DFT results

At the DFT-r2SCAN level, the (001) face of Zr2N in P42/mnm, #136 (8.2 Å slab) shows a N(E) within ~0.2 eV of EF of 0.766 states/eV per atom. At the DFT-PBEsol level, the neutral Si vacancy (site 4 of 6) in ordered Zr0.25Ti0.75Si2 in Cm, #8 (supercell size: 24 atoms) shows an average outward breathing displacement of the defect's nearest neighbours of -0.009 Å and a maximum change in position of a host atom of 0.119 Å. At the DFT-PBE level, the (11-20) face of Ti2Ga in P63/mmc, #194 (9.0 Å slab) shows a work function of 4.29 eV. At the MACE-MPA-0 (machine-learned potential) level, ordered NiGe0.5Si0.5 in P21, #4 (remark: without LO-TO splitting) shows an ω_max(Γ) of 339 cm⁻¹.